cubic Tl3OI [Pm-3m, No. 221] was studied in HISS+SOC (remark: doubtful: the gap is so narrow that the bands may be crossed or inverted), where its calculated smallest direct gap equals 0.063 eV.
RhNiP [F-43m] was studied in DFT-r2SCAN, where its density equals 8.278 g/cm³, its mean distance to the nearest neighbour equals 2.324 Å, its lattice constant a equals 5.366 Å and its mean distance from the Rh site to its 4 nearest neighbours equals 2.324 Å.
Within DFT-PBEsol, HfSnO4 [Cmmm] (remark: without LO-TO splitting) is found to have a top optical phonon of 762 cm⁻¹.
Within r²SCAN+D3(BJ), chalcopyrite silver indium disulfide ((001) plane strained biaxially by -4.5%, remaining dimensions unchanged) is found to have a calculated smallest direct gap of 0.956 eV. In experiments on unstrained AgInS2 (chalcopyrite, I-42d), the band gap is 1.87 eV (300 K).
Within DFT-HSE06, orthorhombic Mg2Ni4AsP3 [Amm2, No. 38] is found to have a volume of 13.6 Å³ per atom.
Within HSE06+D3(BJ), R-niobia is found to have a highest zone-centre vibration of the computed cell of 920.8 cm⁻¹.
Within AM05, Sc4NbV3Si4 [I-42m] is found to have a density of states within about 0.4 eV of the Fermi level of 0.860 states/eV per atom, a spin polarisation near the Fermi level of 0.14 % and a largest spin moment on one atom of 0.055 μB.
AlGaS2Te [Cc] was studied in GW (G0W0@HSE06), where its calculated band gap equals 3.77 eV.
Within DFT-r2SCAN, tetragonal MgRh2PdB [P4/mmm, No. 123] is found to have a volume of 13.8 Å³ per atom.
monoclinic BaAgSn [C2, No. 5] was studied in DFT-r2SCAN, where its density of states within about 0.4 eV of the Fermi level equals 0.328 states/eV per atom.
monoclinic InGa2Te2Se [Cm, No. 8] ((001) plane strained biaxially by +3%, remaining dimensions unchanged) was studied in PBEsol+D3(BJ), where its calculated smallest direct gap equals 0.995 eV.
Within DD-RSH-CAM, rhombohedral boron monoselenide [R-3m, No. 166] is found to have a calculated band gap of 2.87 eV.
cubic CdLa3O [Pm-3m, No. 221] was studied in DFT-PBEsol (remark: doubtful), where its density of states within about 0.2 eV of the Fermi level equals 0.651 states/eV per atom.
Within optB88-vdW, tetragonal CaPtN [P42/mmc, No. 131] (remark: without LO-TO splitting) is found to have a top optical phonon of 869 cm⁻¹.
CaC2 [P42/mnm] was studied in rev-vdW-DF2, where its calculated band gap equals 1.82 eV.
tetragonal BaAl2GaSi [I4mm, No. 107] was studied in vdW-DF3-opt2, where its volume equals 21.8 Å³ per atom.